Q: What does PET-MAD, in a cluster expansion on structures that the potential relaxed and DFT didn't give for orthorhombic ZnPt2Ca2 [Immm] (pair: Pt Zn)?
A: The order–disorder Tc (MLIP cluster expansion) is 3450 K, the cluster-expansion antisite content at 1000 K based on a machine-learning force field is 0.0 % and the cluster-expansion ordering energy based on a machine-learned interatomic potential is 117 meV per atom.

Task: estimate the PET-OMATPES, in a cluster expansion on structures that the potential relaxed and DFT didn't result for trigonal Co6TaTi2Ge3 [P-3m1] (pair: Co Ti) (remark: or higher).
Answer: order–disorder Tc (MLIP cluster expansion) 4000 K and temperature of complete disorder from a cluster expansion fitted to a machine-learned potential 4000 K

Task: estimate the PET-MAD, in a cluster expansion on structures that the potential relaxed and DFT didn't result for orthorhombic CuTiSi [Pnma] (pair: Cu Si).
Answer: order–disorder Tc (MLIP cluster expansion) 3420 K, temperature of complete disorder from a cluster expansion fitted to a machine-learned potential 3745 K, cluster-expansion antisite content at 1000 K based on a machine-learning force field 0.0 % and cluster-expansion ordering energy based on a machine-learned interatomic potential 169 meV per atom

Q: What does PET-MAD, in a cluster expansion on structures that the potential relaxed and DFT didn't give for BiTh2ON [Cmme] (pair: N O)?
A: The order–disorder Tc (MLIP cluster expansion) is 219 K, the temperature of complete disorder from a cluster expansion fitted to a machine-learned potential is 227 K, the cluster-expansion antisite content at 1000 K based on a machine-learning force field is 50 % and the cluster-expansion ordering energy based on a machine-learned interatomic potential is 9 meV per atom.

Task: estimate the PET-MAD, in a cluster expansion on structures that the potential relaxed and DFT didn't result for tetragonal CuYK2Sb2 [P-4m2] (pair: Cu Y).
Answer: order–disorder Tc (MLIP cluster expansion) 2391 K, temperature of complete disorder from a cluster expansion fitted to a machine-learned potential 2615 K, cluster-expansion antisite content at 1000 K based on a machine-learning force field 0.0 % and cluster-expansion ordering energy based on a machine-learned interatomic potential 76 meV per atom

Task: estimate the PET-OMATPES, in a cluster expansion on structures that the potential relaxed and DFT didn't result for tetragonal V4TiC4 [I4/m] (pair: Ti V).
Answer: order–disorder Tc (MLIP cluster expansion) 598 K, temperature of complete disorder from a cluster expansion fitted to a machine-learned potential 2279 K, cluster-expansion antisite content at 1000 K based on a machine-learning force field 56.2 % and cluster-expansion ordering energy based on a machine-learned interatomic potential 14 meV per atom

Q: What does PET-MAD, in a cluster expansion on structures that the potential relaxed and DFT didn't give for tetragonal Os2LuSi2 [I4/mmm] (pair: Os Si) (remark: or higher)?
A: The order–disorder Tc (MLIP cluster expansion) is 4000 K and the temperature of complete disorder from a cluster expansion fitted to a machine-learned potential is 4000 K.

Q: What does PET-OMATPES, in a cluster expansion on structures that the potential relaxed and DFT didn't give for Ni3Ga [Pm-3m] (pair: Ga Ni)?
A: The order–disorder Tc (MLIP cluster expansion) is 1900 K, the temperature of complete disorder from a cluster expansion fitted to a machine-learned potential is 2060 K, the cluster-expansion antisite content at 1000 K based on a machine-learning force field is 0.2 % and the cluster-expansion ordering energy based on a machine-learned interatomic potential is 113 meV per atom.

Task: estimate the PET-OMATPES, in a cluster expansion on structures that the potential relaxed and DFT didn't result for monoclinic LiMnO2 (lithium manganese dioxide) [P2_1/c] (pair: Li Mn).
Answer: order–disorder Tc (MLIP cluster expansion) 1420 K, temperature of complete disorder from a cluster expansion fitted to a machine-learned potential 1446 K, cluster-expansion antisite content at 1000 K based on a machine-learning force field 0.6 % and cluster-expansion ordering energy based on a machine-learned interatomic potential 57 meV per atom